At the HSE06 on r2SCAN geometries level, a Ga atom (bonded to 4 O; 3.14 Å from the defect) at an O vacancy with one H 2.2 Å away (charge -1; as H on metal; the missing O was bonded to 2 Ga and 1 Zn; the metals nearest to the vacant site are Ga at 1.6 Å, Ga at 1.7 Å, Zn at 2.4 Å, Ga at 3.0 Å and Ga at 3.1 Å) in amorphous GaZnO_x (Ga/Zn = 5/1) (remark: such values missed their lab check; a learned potential made the glass; metals trap two of the electrons) shows a C_Q(⁷¹Ga) of -13.0 MHz.